Simulation summary

Crystal	Method	Remark	Rate per path of hopping on the terrace (25 °C) [s⁻¹]	Rate per path of hopping on the terrace (100 °C) [s⁻¹]	Rate per path of hopping on the terrace (250 °C) [s⁻¹]
Ti/Co(0001) (single adatom, B step, triangular microfacet)	transition-state theory on RPBE	the same calculation in r2SCAN+rVV10 missed its lab check on barriers; the search for paths was incomplete	5.4e+09	1.9e+10	7.9e+10